Simulation summary

Tc on Ga's site in wurtzite GaN (P63mc) (charge +2, spin 1, about C3v symmetry, nucleus: Tc with 4 N at 1.90 to 1.92 Å, part of the defect and with the most spin) was studied in HSE06 hybrid DFT (remark: transition-metal guests' couplings missed their lab check; the orbital term is left out, and may be large), where its smallest-magnitude principal value of the ⁹⁹Tc hyperfine tensor equals -234 MHz, its ⁹⁹Tc HFC tensor principal component (intermediate in magnitude) equals -266 MHz, its principal value of A(⁹⁹Tc) largest in magnitude equals -266 MHz and its core-polarization contribution to the ⁹⁹Tc isotropic hyperfine coupling equals -71.5 MHz.

Within HSE06 hybrid DFT, Tc on Zr's site in monoclinic ZrO2 (P21/c) (charge +1, spin 1, about C1 symmetry, nucleus: Tc with 7 O at 1.92 to 2.17 Å, part of the defect and with the most spin) (remark: transition-metal guests' couplings missed their lab check; the orbital term is left out, and may be large) is found to have a smallest-magnitude principal value of the ⁹⁹Tc hyperfine tensor of -256 MHz, a ⁹⁹Tc HFC tensor principal component (intermediate in magnitude) of -336 MHz, a principal value of A(⁹⁹Tc) largest in magnitude of -406 MHz and a core-polarization contribution to the ⁹⁹Tc isotropic hyperfine coupling of -83.0 MHz.